[MS2] Rb3SF (space group Pm-3m): calculated band gap = 2.66 eV
[HSE06+D3(BJ)] Nb2Re2S7Te (space group Pm): calculated band gap = 1.04 eV
[GW (G0W0 from r2SCAN)] zinc lanthanum bismuth oxide Zn2LaBiO6 (space group R-3), under +1.8% shear between [11-20] and [1-100]: calculated band gap = 3.68 eV
[HSE06] Mn-Rh-Cu compound MnRh5Cu2 (space group I4/mmm), (100)-plane biaxial strain: +0.8%: calculated band gap = 0.00 eV
[mBEEF] Li2CaGeSe4 (space group I-42m) (remark: doubtful: it relaxed to a cell whose proportions differ from the given one's by over 8%): calculated band gap = 1.95 eV
[PBEsol0] C7H3F2N (space group P21/m), external pressure of 3 GPa: calculated band gap = 4.95 eV
[PBEsol+DMFT] niobium gallium carbide Nb4GaC2 (space group R-3m): calculated band gap = 0.00 eV
[MS-B86bl] hafnium vanadium carbide HfV2C2 (space group Immm), in the TiV2C2 lattice: calculated band gap = 0.00 eV
[HSE06] Nb-Mo compound Nb10Mo (space group C2/m), external pressure of 4 GPa: calculated band gap = 0.00 eV
[PBEsol] MgPb3S3Se (space group R3m), (0001)-plane biaxial strain: +1.5%: calculated band gap = 0.35 eV
[M06-SX] SnTe (space group P21/m): calculated band gap = 0.68 eV [observed: SnTe (NaCl type, Fm-3m): band gap = 0.18 eV (300 K)]
[HSE06] ordered PbCdS0.5Se1.5 (space group P3m1): calculated band gap = 1.60 eV
[r2SCAN] Ca4As2ClI (space group R3m), R3m order with 20% unlike pairs: calculated band gap = 1.77 eV
[PBEsol] ordered Ga0.75Al0.25As0.75Sb0.25 (space group R3m), +2.4% equibiaxial strain in (0001), other strain components zero: calculated band gap = 0.00 eV
[GLLB-SC] lead hafnium sulfide Pb2HfS4 (space group Pbam): calculated band gap = 2.42 eV
[HSE06] cesium rubidium rhenium oxide CsRb2ReO4 (space group I-42m): calculated band gap = 2.93 eV